tetragonal Co₂La₃N₆ (space group No. 139) was studied in SOGGA, where its magnetic moment equals 0.20 μB per atom.
Within DFT-r2SCAN, orthorhombic NiPt₃Fe₃Mn (space group No. 25) is found to have a magnetic moment of 1.84 μB per atom.
Within DFT-HSE06, corundum-type V₂O₃ (space group No. 167) (+0.5% biaxial strain in the (11-20) plane) is found to have a magnetic moment of 0.80 μB per atom.
Within DFT-PBEsol, cubic AlRuSr₂Se₆ (space group No. 225) is found to have a magnetic moment of 0.17 μB per atom.
Within DFT-r2SCAN, tetragonal Ni₂PtFe₅ (space group No. 139) is found to have a magnetic moment of 2.06 μB per atom.
Within DFT (LDA), rhombohedral Cr₂Ti₂HfN₅ (space group No. 160) is found to have a magnetic moment of 0.50 μB per atom.
Within WC, orthorhombic Al₃Fe₂Mn (space group No. 65) (at 2 GPa) is found to have a magnetic moment of 0.52 μB per atom.
Within r2SCAN+SOC, rhombohedral CrCaCl₆ (space group No. 148) is found to have a magnetic moment of 0.25 μB per atom.
Within MS2, trigonal AgCo₂Mg₆ (space group No. 164) is found to have a magnetic moment of 0.35 μB per atom.
Within r2SCAN+rVV10, monoclinic SnVS₂Se₂ (space group No. 6) is found to have a magnetic moment of 0.15 μB per atom.
cubic MnUBa₂O₆ (space group No. 225) was studied in PBEsol+U, where its magnetic moment equals 0.50 μB per atom.
cubic Mo₂Y₂O₇ (space group No. 227) (at 5 GPa) was studied in TM, where its magnetic moment equals 0.36 μB per atom.
tetragonal CrRaS₂ (space group No. 129) (+3% biaxial strain in the (001) plane) was studied in DFT (LDA), where its magnetic moment equals 0.98 μB per atom.
Within N12, monoclinic MnAg₂MgO₄ (space group No. 10) (-0.75% biaxial strain in the (001) plane) is found to have a magnetic moment of 0.38 μB per atom.
Within DFT-HSE06, orthorhombic MnCa₂O₃ (space group No. 71) is found to have a magnetic moment of 0.00 μB per atom.
Within DFT-PBEsol, tetragonal CoFeHf₂ (space group No. 123) is found to have a magnetic moment of 0.18 μB per atom.
Within DFT-HSE06, orthorhombic Mn₄Sr₂Si₃Ge (space group No. 38) (at 6 GPa) is found to have a magnetic moment of 1.35 μB per atom.
Within DFT-HSE06, tetragonal BiGd₄SbN₄ (space group No. 123) (on the lattice of Gd4BiSbO4) is found to have a magnetic moment of 2.47 μB per atom.
Within HSE06+D3(BJ), VSnSe3Te (space group Pm) is found to have a magnetic moment of 0.24 μB per atom.
Within SCAN, tetragonal NiVBaP₂ (space group No. 119) (-1% biaxial strain in the (001) plane) is found to have a magnetic moment of 0.22 μB per atom.
Within AM05, tetragonal IrCr₅ (space group No. 123) (+3% biaxial strain in the (001) plane, other dimensions held) (remark: doubtful: the smearing may have much effect on the result) is found to have a magnetic moment of 0.28 μB per atom.
tetragonal ZnCr (space group No. 129) (spins up-up-down-down) was studied in DFT-PBEsol, where its magnetic moment equals 0.00 μB per atom.
Within vdW-DF-C09, CaCrF6 (space group Fm-3m) (on the lattice of CaTiF6) is found to have a magnetic moment of 0.25 μB per atom.
cubic AlFe₄U (space group No. 216) was studied in DFT-r2SCAN (remark: doubtful), where its magnetic moment equals 1.19 μB per atom.
WV3O8 (space group P2/m) (+2.4% shear strain between [010] and [001]) was studied in DFT-PBEsol, where its magnetic moment equals 0.34 μB per atom.
Within DFT (LDA), cubic GaNiPtRh (space group No. 216) (+1.5% biaxial strain in the (110) plane) is found to have a magnetic moment of 0.20 μB per atom.
Within PBEsol+SOC, tetragonal Co₃Cr (space group No. 139) (remark: doubtful) is found to have a magnetic moment of 0.38 μB per atom.
Ag2CoGeSe4 (space group Pmn21) (spins parallel) was studied in DFT-r2SCAN, where its magnetic moment equals 0.38 μB per atom.
In experiments on FeAlO3 (orthorhombic, Pna21), the saturation moment per atom is 0.08 μB (powder, approximate, spontaneous magnetization per Fe). Within DFT-PBEsol, rhombohedral FeAlO₃ (space group No. 161) (remark: not the ground state) is found to have a magnetic moment of 1.00 μB per atom.
YCo2In (space group Pmma) was studied in EV93, where its magnetic moment equals 0.71 μB per atom.
Within DFT-PBEsol, orthorhombic Bi₃CoMn (space group No. 65) (on the lattice of MnRhBi3) (remark: doubtful: it relaxed to a cell whose proportions differ from the given one's by over 8%) is found to have a magnetic moment of 0.77 μB per atom.
monoclinic PtPdCo₄ (space group No. 8) (spins ferromagnetic) was studied in DFT-HSE06, where its magnetic moment equals 1.43 μB per atom.